Within r2SCAN meta-GGA, an In atom (bonded to 6 O; to 5 O without the defect; 2.98 Å from the defect) at interstitial H (charge +1; as a hydroxyl; nearest metals Ga at 2.4 Å, Zn at 2.6 Å, In at 3.0 Å, Ga at 3.1 Å and Zn at 3.3 Å) in a-InGaZnO (In:Ga:Zn = 1:3:2) (remark: not checked against measurements; a learned potential made the glass; without the cell's charged background, about 0.2 eV higher per unit of positive charge; with the core hole its sign may differ) is found to have an initial-state In 1s core-level binding energy shift relative to the In average in the defect-free film of 0.18 eV and a ΔEB(In 1s, initial state) with respect to the same site in the defect-free cell of -0.05 eV.

the first transition state in the aqueous cleavage of the Si-O bond of Si(CF3)(OH)2-OSiH3 (a cluster model of a low-k film or a silane's monolayer) by F⁻ (3 further explicit waters, etchant at 1 mol/L, associative path; at this point: Si-F forms) was studied in ωB97M-V/SMD//B3LYP-D4, where its Wiberg bond index of the Si–O bond to the leaving group equals 0.71, its IAO charge on the central Si atom equals 1.77 e, its IAO partial charge of the leaving oxygen atom equals -1.01 e and its Wiberg index of the developing Si···F bond equals 0.14.

An O atom (of a hydroxyl; neighbours Zn at 2.01 Å (which has 4 O), In at 2.17 Å (5 O); H at 0.968 Å; 0.97 Å from the defect) at interstitial H (charge +1; as a hydroxyl; nearest metals Zn at 2.4 Å, In at 2.7 Å, In at 2.8 Å, In at 3.0 Å and In at 3.5 Å) in a-InZnO (In:Zn = 5:1) (broadening of 1 eV, energy axis shifted so the ZnO peak matches experiment) was studied in r²SCAN with a full core hole (remark: not checked against measurements; a learned potential made the glass), where its O K-edge absorption cross section at the 1st of 2 peaks equals 1.36 Mb and its O K-edge XAS peak cross-section (peak 2 of 2) equals 0.45 Mb.

S on N's site in wurtzite AlN [P63mc] (charge 0, spin 1/2, about Cs symmetry, nucleus: Al with 4 N at 1.90 to 1.93 Å, 2.66 Å from the atom with the most spin, mean of 2 alike) was studied in HSE06 hybrid DFT (remark: the isotropic part lacks core polarization), where its principal ²⁷Al hyperfine coupling of smallest magnitude equals 2.95 MHz, its intermediate-magnitude principal value of the ²⁷Al hyperfine tensor equals 3.08 MHz and its principal ²⁷Al hyperfine coupling of largest magnitude equals 31.4 MHz.

A Zn atom (bonded to 5 O; 2.47 Å from the defect) at an O vacancy (charge 0; the missing O was bonded to 1 Ga and 2 Zn; nearest metals Ga at 1.5 Å, Zn at 1.6 Å, Zn at 2.5 Å, Ga at 3.2 Å and Ga at 3.5 Å) in a-GaZnO (Ga:Zn = 5:1) was studied in HSE06 on r²SCAN geometries (remark: such values missed their lab check; a learned potential made the glass), where its C_Q(⁶⁷Zn) equals 28.4 MHz.

The etch step (*CH2)2(*O)SiF + H(g) → (*CH2)(*O)SiHF + *CH2• (H• breaking the Si-C back bond, from the Si side; CH2 in place of two of the site's O neighbours) on silanol-terminated alpha-cristobalite SiO₂ (101) surface, 4.9 OH nm⁻², all single silanols (1.63 nm^2 surface supercell) was studied in ωB97M-V//r²SCAN+rVV10 with a CCSD(T) cluster correction (remark: this method missed its lab check on barriers; semilocal DFT tends to lower or remove radicals' barriers), where its intrinsic barrier from the adsorbed state equals 0.86 eV.

A suspended (112̄0)-oriented film, 1.84 nm in thickness, of Co [P6₃/mmc] (15-atomic-layer-thick film) was studied in RPBE on rescaled PBEsol geometries (remark: this method missed its lab check on elements' work functions), where its electron work function equals 4.20 eV.

CdSe [F4̄3m] ((111)[11̄0] shear loading, all other σij = 0) was studied in r2SCAN meta-GGA, where its true stress in shear at 21% strain equals 1.74 GPa, its true stress in shear at 24.5% strain equals 1.88 GPa, its true stress in shear at 28% strain equals 2.00 GPa, its true stress in shear at 31.5% strain equals 2.10 GPa, its true stress in shear at 35% strain equals 2.15 GPa and its true stress in shear at 36.8% strain equals 2.13 GPa.

A Mn–N defect pair (Mn_{Ga}–Nᵢ) in hexagonal GaN (charge +1, spin 2, about Cs symmetry, nucleus: N with 1 N at 1.27 Å, 2 Ga at 2.01 Å and 1 Mn at 2.03 Å, part of the defect, 2.03 Å from the atom with the most spin) was studied in HSE06 hybrid DFT (remark: a state with opposed spins is lower; not HSE06's ground state), where its ¹⁴N principal hyperfine coupling constant (smallest in magnitude) equals -0.04 MHz, its intermediate-magnitude principal value of the ¹⁴N hyperfine tensor equals -4.03 MHz, its largest-magnitude principal value of the ¹⁴N hyperfine tensor equals 11.3 MHz and its core-polarization correction to the ¹⁴N Fermi-contact hyperfine coupling equals -2.34 MHz.

As at the N position in wurtzite InN (charge state 0, 1×10²⁰ defects per cm³) was studied in PBEsol (partly with r²SCAN force constants) + T-matrix and Boltzmann transport (remark: the same calculation in r2SCAN missed its lab check; the host's gap nearly or wholly closes in this functional), where its mean phonon scattering rate at 0.5 THz due solely to defect-induced IFC changes equals 0.021 ns⁻¹, its mean phonon scattering rate at 1 THz due solely to defect-induced IFC changes equals 0.50 ns⁻¹, its mean phonon scattering rate at 1.5 THz due solely to defect-induced IFC changes equals 6.4 ns⁻¹, its mean phonon scattering rate at 2 THz due solely to defect-induced IFC changes equals 92 ns⁻¹, its mean phonon scattering rate at 3 THz due solely to defect-induced IFC changes equals 53 ns⁻¹ and its mean phonon scattering rate at 4 THz due solely to defect-induced IFC changes equals 42 ns⁻¹.

Within r2SCAN meta-GGA, migration of the Ge interstitial in fluorite CaF₂ (path: the lowest for long-range travel, charge 0) (remark: not checked against measurements) is found to have a ΔP_min, lowest principal value of the transition-state elastic dipole tensor less the orientational average of the ground-state one (P > 0 for expansion) of -5.7 eV, a middle eigenvalue of ΔP = P_saddle − ⟨P_ground state⟩, with ⟨ ⟩ the average over orientations (positive for lattice expansion) of -3.7 eV and a largest principal value of the saddle-point elastic dipole tensor relative to the orientationally averaged ground-state dipole tensor (positive for lattice expansion) of 7.2 eV.

Within r²SCAN+rVV10, polar orthorhombic (Pca21) ZrO2 with Ga on 6.25% of the cation sites and compensating vacancies on 1.56% of the O sites (clamped to the polar phase's (111) plane at -1% biaxial strain, in its own lowest orientation, one quasi-random Zr30Ga2O63 cell) (remark: not checked against measurements; the best-oriented polar phase is strongly distorted) is found to have a pseudocubic short-axis length of 5.045 Å, an intermediate edge length of the pseudocubic cell of 5.070 Å and a longest pseudocubic lattice constant of 5.252 Å.

An O atom (of a hydroxyl; neighbours Zn at 1.92 Å (which has 4 O), Zn at 2.02 Å (4 O), In at 2.34 Å (6 O); H at 1.031 Å; 1.03 Å from the defect) at interstitial H (charge +1; as a hydroxyl; nearest metals Zn at 2.3 Å, Zn at 2.4 Å, Zn at 2.5 Å, In at 2.6 Å and Zn at 2.7 Å) in a-InZnO (In:Zn = 1:2) was studied in r²SCAN with a full core hole (remark: such values missed their lab check; a learned potential made the glass; includes a lasting rearrangement of the glass), where its O K-edge NEXAFS onset shift referenced to the same atom without the defect equals 1.54 eV and its shift of the intensity-weighted mean energy of the O K-edge absorption vs. the same atom with the defect absent equals 1.15 eV.

atomic Cl adsorbed on Si-terminated Mo3Si(110) precovered with 3.7 N(CH3)2 per nm² (1.35 nm² cell) was studied in rev-vdW-DF2 (remark: this method missed its lab check on clean surfaces; the layer rearranges into a higher form than its reference, and a lower one may exist; the search may have missed a lower arrangement of the layer), where its adsorption energy ΔE_ads (exothermic negative) equals -3.41 eV and its weakening of adsorption relative to the clean surface (positive if weaker) equals -0.07 eV.

Within rev-vdW-DF2, the reaction RuCp2* → Ru(Cp)* + (Cp)* on Al-terminated RuAl(100) precovered with 14.9 Al per nm² (1.61 nm² cell) (remark: this method missed its lab check on clean surfaces' barriers; the layer is metastable; DFT didn't follow the whole path; it binds differently on the clean surface; the clean surface's value is doubtful) is found to have a difference in gas-referenced transition-state energy between the covered and clean surfaces (covered − clean) of -1.76 eV.

Within r²SCAN+rVV10, a single Cu adatom on Mo(110) with Au in a quarter of its top layer (remark: the added element's arrangement is assumed) is found to have a shortest distance to an Au atom at the most stable adsorption site of 2.48 Å and a Bader charge at the most stable site of -0.14 e.

An ordered monolayer of the phosphonic acid C6H6F9O3P (R-PO(OH)2 → RPO3H* + ½ H2, R = 1H,1H,2H,2H-perfluorohexyl) on pristine Cu(100) was studied in rev-vdW-DF2 (remark: not checked against measurements; a small difference, which magnifies errors), where its reaction energy ΔEr per molecule inserted into the monolayer (from 2.25 to 2.63 molecules/nm², negative if downhill) equals -2.3 eV and its reaction energy ΔEr per molecule inserted into the monolayer (from 2.63 to 3.16 molecules/nm², negative if downhill) equals -1.8 eV.

S on C's site at the C core of the 90° Shockley partial in SiC [F-43m] (Burgers vector 1/6⟨112⟩, line along ⟨110⟩, glide plane (111), core structure: glide set, with the double-period reconstruction, one defect per 12.3 Å of line) was studied in r2SCAN meta-GGA (remark: this method missed its lab check in Si), where its defect–dislocation interaction energy at defect charge q = +2, with attraction counted as positive equals 0.90 eV.

Within HSE06 on r²SCAN geometries, an O atom (bonded to 1 In and 2 Ga; 3.40 Å from the defect) at interstitial H (charge -1; as a hydroxyl; nearest metals Ga at 2.3 Å, Ga at 2.5 Å, Ga at 2.6 Å, Ga at 2.7 Å and Ga at 2.9 Å) in a-InGaO (In:Ga = 1:5) (remark: such values missed their lab check; a learned potential made the glass; metals trap two of the electrons, and in HSE06 such forms are almost never as stable as charge +1; includes a lasting rearrangement of the glass) is found to have a NQCC C_Q for ¹⁷O of 6.78 MHz.

A S–Sb defect pair (S_{Si}–Sb_{Si}) in diamond cubic Si (ground-state structure at each charge state q) was studied in DD-r²SCAN, where its lowest diagonal component of the elastic dipole tensor in its principal axes, for charge state +1 and a Fermi level at the valence band edge (positive if it swells the crystal) equals 2.1 eV, its intermediate principal double-force moment of the defect (elastic dipole, positive = expansive), charge +1, Fermi level at the top of the valence band equals 2.1 eV and its largest principal elastic dipole component, q = +1, Fermi level referenced to and set at the VBM (positive sign for lattice dilation) equals 15.9 eV.

Within rev-vdW-DF2, RhCp(CO)2 adsorbed on Rh(211) precovered with 11.2 H per nm² (cell cross-section 1.78 nm^2) (remark: an adsorbate's ring lies on the surface, and has nearly left its metal) is found to have a shortest Rh-Rh bond length at the adsorbate/surface interface of 2.66 Å, a d(C_ads–Rh_surf), shortest of 2.00 Å, a length of the longest Rh-C bond within the adsorbed species of 2.43 Å, a Rh-H bond length of the adsorbed species of 1.92 Å, a C-H bond length of the adsorbed species of 1.15 Å and a longest C-C bond length in the adsorbate of 1.49 Å.

Within RPBE on rescaled r²SCAN geometries, a free-standing 0.65 nm diameter [111] nanowire of TaN [Fm-3m] (24 atoms per repeat, as Ta12N12) (remark: partly reconstructed from the ideal cut; functionals differ widely on its moments) is found to have a maximum magnetic moment per atomic site of 0.00 Bohr magnetons.

a regular Si-N bond near the interface of nitrided SiO2 on the polar faces of 4H-SiC (0.3 Å into the amorphous SiO2 from interface 1, the Si face, (0001), of 4H-SiC against nitrided SiO2, total charge 0, reaction: among the atoms of Si-N + HCl, a step that breaks Si-C and Cl-H and forms Si-Cl, Si-C and N-H) was studied in r2SCAN meta-GGA (remark: one path at one site in one model; a more direct path may be much lower; more than one step, with one saddle converged; the reactants have a lower arrangement; not checked against measurements), where its forward energy barrier equals 0.36 eV.

Within r2SCAN meta-GGA, HfO₂/Ge(001) interface with a nearby oxygen vacancy (HfO₂ on the top face of Ge(001), site bonded to 3 Hf in the amorphous HfO₂, 2.4 Å from interface 1) (remark: one site in one model; shallow levels aren't counted; a lower structure may be missing) is found to have a single stable charge state over the full range of EF in the Ge gap of 2 e.